At the r2SCAN level, La2Pd6Sb [Fm-3m] shows a mean atomic volume of 20.6 Å³ per atom. In the lab, CuGaTe2 (chalcopyrite, I-42d) shows a band gap of 1.24 eV and a density of 5.99 g/cm³. According to HSE06, CuGaTe2 [P-4m2] has a calculated direct gap E_g^dir of 0.73 eV, a volumetric mass density of 5.84 g/cm^3 and an energy relative to the most stable decomposition products of 10 meV per atom. Experiment gives Gd2W3O12 (C2/c) a formation enthalpy of -4607 kJ/mol (298 K). At the r2SCAN+U level, Gd2W3O12 [Pbcn] shows a ΔH_f of -2.74 eV atom⁻¹. At the HSE06+D3 level, PbSiO3 [R-3] shows a maximum phonon frequency ω_max at Γ (HSE06, no NAC) of 824 cm^-1, a fraction of the total IR intensity in the strongest line (HSE06) of 50 %, a maximum IR mode intensity calculated with HSE06 of 2454 km/mol per formula unit, a total IR intensity per unit volume (HSE06) of 72.86 km/mol per Å³ and a ν (strongest IR line, HSE06) of 595 cm^-1.